r²SCAN predicts that monoclinic TiAl<sub>6</sub> [C2/m, No. 12] has an a-axis length of 9.563 Å, a lattice constant b of 2.837 Å and a c of 8.428 Å.
r2SCAN+D3(BJ)-ATM predicts that Cd<sub>Ti</sub> in orthorhombic perovskite BaTiO<sub>3</sub> (1 in 8) (remark: doubtful: it includes the strain energy of another functional's geometry) has a substitutional energy of 9.9 eV.
r²SCAN predicts that a neutral Mn vacancy in MnHfF6 [Fm-3m] (32-atom cell, from the pure elements) (remark: doubtful) has a defect formation enthalpy ΔH<sub>f</sub> of 8.1 eV.
GGA-PBEsol gives Zr4PtGa3 [P4/mmm] a density of states within about 0.4 eV of the Fermi energy of 0.650 states/eV per atom.
HSE predicts that P<sub>Sn</sub> in tetragonal Sr<sub>2</sub>SnO<sub>4</sub> [P4<sub>2</sub>/ncm, No. 138] (1 in 4) has a substitutional energy of 1.4 eV.
r²SCAN gives B<sub>P</sub> in tetragonal Zr<sub>4</sub>CuP [P4/mcc, No. 124] (1 in 4) a substitutional energy of 2.2 eV.
r²SCAN gives the (010) surface of BaNiF4 [Cmc21] (21.6 Å film) a highest spin moment of any atom of 1.770 μB.
DFT-LDA gives a sheet of LaHCl2 [R3m] (3 layers) a computed direct gap E<sub>g</sub>,dir of 4.112 eV.
GGA-PBEsol predicts that Ge substituting for Ga (next to 3 As and 1 Sb) in InGa4As3Sb2 [R3m] (1 in 12) (remark: doubtful: it relaxed to a cell whose proportions differ from the given one's by over 8%) has a substitutional energy of 1.1 eV.
GGA-PBEsol gives Ni<sub>Co</sub><sup>0</sup> (next to 4 Co, 4 Mn and 4 Ni) in tetragonal Mn<sub>2</sub>Co<sub>3</sub>Ni<sub>3</sub> [P4mm, No. 99] (32-atom cell, from the pure elements) a defect formation enthalpy ΔH<sub>f</sub> of 0.1 eV.
OFR2 predicts that a neutral Sn-on-Ti antisite in TiV2Sn [P42/mmc] (32-atom cell, from the pure elements) (remark: doubtful: it includes the strain energy of another functional's geometry) has a defect formation enthalpy ΔH<sub>f</sub> of 1.0 eV.
HISS gives tetragonal BaCaPb(101) [P4/nmm, No. 129] (13.3 Å film) an ionization energy of 3.9 eV.
PBEsol+DMFT gives monoclinic TiAl<sub>5</sub>(010) [C2/m, No. 12] (4.3 Å film) a highest long-lived on-site d-electron moment in the paramagnetic (PM) phase of 0.139 μB, an instantaneous d-shell moment (maximum over sites) of 1.649 μB and a quasiparticle mass enhancement factor m*/m<sub>b</sub> of 1.090.
GGA-PBEsol gives B<sub>C</sub> (site 2 of 3) in rhombohedral Ti<sub>4</sub>W<sub>4</sub>C<sub>5</sub> [R3m, No. 160] (1 in 10) a substitutional energy of 0.4 eV.
GGA-PBEsol gives the (110) surface of Ta2WMo3N4 [P4mm] (6.4 Å film) a work function Φ of 3.7 eV.
HSE predicts that hexagonal V<sub>4</sub>N<sub>2</sub>PAs(11-20) [P-6m2, No. 187] (7.5 Å film) has a work function Φ of 4.7 eV.
GGA-PBEsol gives the (110) surface of Ir3CoSi2 [Pmc21] (6.9 Å film) a density of states within about 0.2 eV of the Fermi energy of 0.797 states/eV per atom, a spin polarization P close to the Fermi level of -17.13 % and a highest spin moment of any atom of 1.101 μB.
r2SCAN+D3(BJ)-ATM predicts that Al<sub>As</sub><sup>0</sup> (site 1 of 2) in tetragonal In<sub>2</sub>Al<sub>3</sub>As<sub>4</sub>Sb [I-4m2, No. 119] (30-atom cell, from the pure elements) (remark: doubtful: it includes the strain energy of another functional's geometry) has a defect formation enthalpy ΔH<sub>f</sub> of 3.3 eV.
DFT-LDA predicts that Sb<sub>Se</sub> in tetragonal MgIn<sub>2</sub>Se<sub>4</sub> [P-42m, No. 111] (1 in 16) has a net magnetic moment of the simulation cell (spin only) of 1 μB and a highest spin moment of any atom of 0.264 μB.
r2SCAN+SOC predicts that Sn<sub>Pt</sub> in L11 PtCu [R-3m, No. 166] (25% Sn) has a density of states within about 0.4 eV of the Fermi energy of 0.314 states/eV per atom.
GGA-PBEsol gives Li<sub>Ag</sub> in tetragonal NbAgIn<sub>2</sub> [P4/mmm, No. 123] (1 in 8) a density of states within about 0.4 eV of the Fermi energy of 0.393 states/eV per atom.
r²SCAN gives Mo2Cr2CN3 [P3m1] a ΔE<sub>f</sub> of -0.4 eV per atom.
DFT-LDA gives the (0001) surface of CoAl3 [P63/mmc] (11.2 Å film) a density of states within about 0.2 eV of the Fermi energy of 0.591 states/eV per atom.
HISS gives the (11-20) surface of ScHfN [P3m1] (8.0 Å film) a density of states within about 0.2 eV of the Fermi energy of 0.518 states/eV per atom.